DFT results

Se-substituted 4H-SiC (P63mc, 6.25% of Si atoms replaced, dopant density 3.0×10²¹ cm⁻³), neutral dopants periodically arranged on quasi-cubic sites (4 C neighbors, C$_s$ symmetry), undoped lattice constants from r2SCAN, SOC omitted / LAK on r2SCAN geometries (remark: not checked against measurements; another form is close in energy, and other methods may prefer it) / calculated band centre of the Se p gap band above the VBM: 1.91 eV / calculated Se p gap-state band bottom, measured from the valence-band maximum: 1.22 eV / calculated top of the selenium p in-gap level with respect to the valence-band top: 2.38 eV / occupation of the Se p level between the VBM and CBM: 100 % / share on Se of the Se p level in the gap: 29 %